Computed values

Calculations on an O atom (neighbours Ga at 1.87 Å (which has 4 O), In at 2.15 Å (4 O), In at 2.15 Å (5 O); 2.56 Å from the defect) at an O vacancy holding two H (charge 0; as two H on metals; the missing O was bonded to 2 In, 1 Ga and 1 Zn; nearest metals Ga at 1.8 Å, In at 2.2 Å, In at 2.3 Å, Zn at 2.3 Å and In at 3.6 Å) in non-crystalline InGaZnO4 formed by cooling at 270 kelvin per picosecond with HSE06 on r²SCAN geometries (remark: such values missed their lab check; a learned potential made the glass) yield a ¹⁷O QCC (C_Q) of 7.07 MHz and an asymmetry parameter η of the electric field gradient tensor of 0.19.
With r²SCAN with semicore states, we obtain for an O atom (bonded to 1 In and 2 Ga at 1.85 to 2.08 Å) in amorphous phase of In-Ga-Zn-O with 1:3:2 cation stoichiometry (defect-free, melt-quenched sample 2) (remark: such values missed their lab check; a learned potential made the glass) a ¹⁷O QCC (C_Q) of 4.92 MHz.
With DFT (r2SCAN), we obtain for an O atom (bonded to 1 In, 1 Ga and 1 Zn; 3.26 Å from the defect) at an O vacancy holding one H (charge +1; as H on metal; the missing O was bonded to 3 In; nearest metals In at 2.1 Å, In at 2.2 Å, In at 2.6 Å, Zn at 3.3 Å and Zn at 3.5 Å) in amorphous phase of In-Ga-Zn-O with 3:1:2 cation stoichiometry (remark: such values missed their lab check; a learned potential made the glass) a ¹⁷O QCC (C_Q) of 5.02 MHz and an asymmetry parameter η of the electric field gradient tensor of 0.73.
Calculations on an O atom (bonded to 3 In and 1 Ga; 3.15 Å from the defect) at an O vacancy holding one H (charge +1; as H on metal; the missing O was bonded to 2 Ga and 1 Zn; nearest metals Ga at 1.9 Å, Zn at 1.9 Å, Ga at 2.4 Å, Ga at 2.4 Å and Ga at 3.4 Å) in amorphous In-Ga-Zn oxide (In:Ga:Zn = 2:1:1) with LAK on r²SCAN geometries (remark: such values missed their lab check; a learned potential made the glass) yield a ¹⁷O QCC (C_Q) of -2.07 MHz.
Calculations on an O atom (bonded to 3 In; 3.26 Å from the defect) at interstitial H (charge -1; as a hydroxyl; nearest metals In at 2.6 Å, In at 2.6 Å, In at 2.8 Å, In at 2.9 Å and In at 3.0 Å) in amorphous phase of In-Ga-Zn-O with 10:1:1 cation stoichiometry with DFT (r2SCAN) (remark: such values missed their lab check; a learned potential made the glass; it may ionize in a larger cell; metals trap two of the electrons, and in HSE06 such forms are almost never as stable as charge +1; includes a lasting rearrangement of the glass) yield a ¹⁷O QCC (C_Q) of 5.62 MHz and an asymmetry parameter η of the electric field gradient tensor of 0.88.
With DFT (r2SCAN), we obtain for an O atom (bonded to 2 Ga and 2 Zn; to 2 Ga and 1 Zn without the defect; 3.73 Å from the defect) at interstitial H (charge +1; as a hydroxyl; nearest metals Zn at 2.5 Å, Zn at 2.5 Å, Zn at 2.5 Å, Zn at 2.9 Å and Ga at 2.9 Å) in amorphous Ga-Zn oxide (Ga:Zn = 1:2) (remark: such values missed their lab check; a learned potential made the glass; the sign means little, as η is near 1) a ¹⁷O QCC (C_Q) of -1.69 MHz and an asymmetry parameter η of the electric field gradient tensor of 0.90.
Calculations on an O atom (bonded to 1 In and 3 Zn; 3.92 Å from the defect) at interstitial H (charge +1; as a hydroxyl; nearest metals Zn at 2.5 Å, Zn at 2.5 Å, In at 2.7 Å, In at 2.9 Å and Zn at 3.1 Å) in amorphous ternary oxide containing indium and zinc in a mole ratio of 1 to 2 with HSE06 on r²SCAN geometries (remark: such values missed their lab check; a learned potential made the glass; includes a lasting rearrangement of the glass) yield a ¹⁷O QCC (C_Q) of 1.67 MHz.
With DFT (r2SCAN), we obtain for an O atom (bonded to 2 In and 1 Ga; 3.39 Å from the defect) at an O vacancy (charge +2; the missing O was bonded to 2 Ga and 1 Zn; nearest metals Ga at 2.1 Å, Zn at 2.4 Å, Zn at 3.1 Å, Ga at 3.2 Å and Zn at 3.5 Å) in amorphous phase of In-Ga-Zn-O with 1:1:2 cation stoichiometry (remark: such values missed their lab check; a learned potential made the glass) a ¹⁷O QCC (C_Q) of 5.28 MHz and an asymmetry parameter η of the electric field gradient tensor of 0.26.
With LAK on r²SCAN geometries, we obtain for an O atom (neighbours Zn at 1.91 Å (which has 4 O), Zn at 1.93 Å (4 O), Zn at 2.02 Å (3 O), Zn at 2.14 Å (3 O); 2.83 Å from the defect) at an O vacancy (charge 0; the missing O was bonded to 4 Zn; nearest metals Zn at 1.7 Å, Zn at 1.9 Å, Zn at 1.9 Å, Zn at 3.0 Å and In at 3.4 Å) in amorphous In-Ga-Zn oxide (In:Ga:Zn = 1:1:4) (remark: such values missed their lab check; a learned potential made the glass; the sign means little, as η is near 1) a ¹⁷O QCC (C_Q) of 2.14 MHz and an asymmetry parameter η of the electric field gradient tensor of 0.90.
With LAK on r²SCAN geometries, we obtain for an O atom (bonded to 3 In and 1 Zn at 2.09 to 2.14 Å) in amorphous In-Zn oxide (In:Zn = 2:1) (defect-free, quenched sample 2) (remark: such values missed their lab check; a learned potential made the glass) a ¹⁷O QCC (C_Q) of -2.46 MHz.
Calculations on an O atom (bonded to 3 In; to 4 In without the defect; 2.45 Å from the defect) at an O vacancy holding one H (charge +1; as H on metal; the missing O was bonded to 3 In; nearest metals In at 1.6 Å, In at 2.2 Å, In at 2.4 Å, In at 3.1 Å and In at 3.8 Å) in In2O3 in the amorphous state with DFT (r2SCAN) (remark: such values missed their lab check; a learned potential made the glass; includes a lasting rearrangement of the glass) yield a ¹⁷O QCC (C_Q) of 4.14 MHz and an asymmetry parameter η of the electric field gradient tensor of 0.48.
Calculations on an O atom (bonded to 4 In at 2.07 to 2.38 Å) in amorphous phase of In-Ga-Zn-O with 4:1:1 cation stoichiometry (defect-free, melt-quenched sample 4) with r²SCAN with semicore states (remark: such values missed their lab check; a learned potential made the glass) yield a ¹⁷O QCC (C_Q) of -2.89 MHz.